Simulation summary

Ti3Mo3C4 (P3m1)
functional: DFT (LDA)
remark: doubtful: it includes the strain energy of another functional's geometry
heat of formation: -0.29 eV atom⁻¹

GaCdBi2 (Fm-3m)
functional: AM05
heat of formation: 0.11 eV atom⁻¹

Au5Zn4Ge (P4/mmm)
functional: DFT-r2SCAN
heat of formation: -0.11 eV atom⁻¹

TlSbF8 (Amm2)
functional: DFT-r2SCAN
heat of formation: -2.24 eV atom⁻¹

HgSnZn2Te4 (C2/m)
functional: DFT-r2SCAN
heat of formation: -0.21 eV atom⁻¹

Ir3SiO8 (Immm)
functional: DFT (LDA)
remark: doubtful: it includes the strain energy of another functional's geometry
heat of formation: -1.65 eV atom⁻¹

Rb3KCu2P2 (Pm)
functional: DFT-HSE06
heat of formation: -0.35 eV atom⁻¹

Hg2Zn5Te7 (I-4m2)
functional: DFT-r2SCAN
heat of formation: -0.45 eV atom⁻¹